First-principles data

Compound  Symmetry  System  Method  Remark  Result
Ru  P6_3/mmc, #194  free-standing (0001) nanofilm (thickness 1.49 nm), 7 atomic layers, 300 K, current along [1-100]  RPBE on rescaled r²SCAN geometries  not checked against measurements  G_ball/W 30.0 G₀/nm; specific ballistic conductance Gb/A 1.54 ×10¹⁵ S/m²; bulk-normalized ballistic conductance per area 1.11; bulk-normalized conductivity (CRTA, same τ as bulk) 0.908
interstitial H in amorphous In-Zn oxide (In:Zn = 1:1)  -  162-atom sample no. 5  HSE06 (relaxed in HSE06) + transition-state theory with r²SCAN prefactors  a learned potential made the glass; the activation energy is too high, to judge by measurements  activation energy of the defect diffusion coefficient, charge +1, 100–400 °C 1.34 eV; log10 D0 (cm²/s), q = +1, 100–400 °C -0.7
pristine Mo(110)  -  reaction MoCp2H2 → MoH(C5H5)2* + H* (MoCp2H2 = bis(cyclopentadienyl)dihydridomolybdenum) at a full inhibitor layer of acetylacetone (enol) (bound by Hacac → C5H7O2* + ½ H2; 3.3 per nm²), 1.54 nm² cell, gas at 10 Pa  transition-state theory on rev-vdW-DF2//r²SCAN+rVV10  not checked against measurements; a structure isn't fully relaxed; from a constrained structure, not a true saddle; the final products' energy is unknown; the top may be a constrained point on the way into the layer; with estimated vibrations  log10 of net reaction events per site per second at 150 °C, disregarding competing reactions -65.0; log10 of net reaction events per site per second at 250 °C, disregarding competing reactions -52.8; log10 of net reaction events per site per second at 350 °C, disregarding competing reactions -44.5
C at an interstitial site near the interface between (11-20)-oriented 4H-SiC and its SiO2 overlayer  -  2.2 Å into the amorphous SiO2 from interface 1, bonded to 1 O + 1 Si at charge +2, bonded to 1 O + 2 Si at charge -2, Fermi level at the VBM of 4H-SiC, against graphite  HISS  one site in one model; includes a wider rearrangement of the stack; not converged with the cell's size; not checked against measurements  formation energy for a defect charge of -2 13.12 eV
(0001)-oriented 4H-SiC whose topmost Si atoms each carry one OH  -  Mo(CO)6 adsorbed, 0.98 nm² cell  transition-state theory on optB88-vdW//r²SCAN+rVV10  not checked against measurements; on the hexagonally stacked one of this polytype's two terraces  log10 k_des (k_des in s⁻¹) for desorption of the intact molecule at 150 °C 12.0; log10 k_des (k_des in s⁻¹) for desorption of the intact molecule at 250 °C 12.9
Gd- and F-doped o-HfO2 (Pca2₁), Gd on 3.12% of cation sites and F on 1.56% of anion sites  -  stress-free, one quasi-random Hf31GdO63F cell  r²SCAN  not checked against measurements  bulk modulus K (VRH) 218 GPa; GH 115 GPa
amorphous SiO2 with 4.1 OH/nm²  -  reaction O-[C3H9Si]* + InCp → O-In* + [C3H9Si]C5H5 (InCp = (cyclopentadienyl)indium) at a full inhibitor layer of (dimethylamino)trimethylsilane (bound by SiMe3(NMe2) + H* → SiC3H9* + C2H7N; 2.8 per nm²), 1.45 nm² cell  ωB97M-V//r²SCAN+rVV10  not checked against measurements; one patch of a glass that a learned potential made; the slab has a lower form  TS energy relative to separated reactants 2.02 eV; activation barrier relative to the adsorbed state 2.54 eV; reaction energy from the separated reactants to the adsorbed products 0.71 eV; ΔE, separated reactants → separated products 1.24 eV
Σ = 25 [11-2] symmetrical tilt boundary with a (534) boundary plane in b.c.c. tungsten  -  -  r²SCAN  not checked against measurements  ideal work of separation referenced to relaxed pristine surfaces 5.29 J m-2; bulk W_sep on the GB planes 7.85 J m-2
SiClI* → SiI* + Cl* on the Si-terminated tetragonal MoSi2(112) surface  -  -  harmonic transition-state theory on r²SCAN+rVV10//rev-vdW-DF2  the same calculation in rev-vdW-DF2 missed its lab check on barriers  log10 of the rate constant of the forward reaction in s⁻¹ at 200 °C 8.6; log10 of the rate constant of the forward reaction in s⁻¹ at 300 °C 9.3; log10 of the rate constant of the forward reaction in s⁻¹ at 400 °C 9.7
fluorine substituting for oxygen in amorphous gallium zinc oxide with Ga:Zn = 2:1  -  at an O site originally bonded to Ga at 1.84 Å, Ga at 1.86 Å, Ga at 1.87 Å, Fermi level at the conduction band minimum, against ½F2 and ½O2  r²SCAN  a learned potential made the glass; not checked against measurements; one site in one model; the ion has left its site, so it's more like an interstitial near a neutral vacancy  energy of formation for charge state -1 0.97 eV
an isolated pair of neutral B and Xe atoms  -  lowest electronic state found, relative to the separate atoms  scalar-relativistic MP2  not checked against measurements; less sure, as one determinant describes the pair poorly  pair potential V(r) at r = 0.2 Å 5205.9 eV; pair potential V(r) at r = 0.7 Å 224.6 eV
polar orthorhombic (Pca21) ZrO2 with Gd on 6.25% of the cation sites and F on 3.12% of the anion sites  -  stress-free, one quasi-random Zr30Gd2O62F2 cell, uniform polarization reversal with oxygen crossing the cation planes, through Pbcm  r²SCAN+rVV10  -  average anion displacement relative to the cations 0.718 Å; effective anion charge averaged over the switching path -1.96 e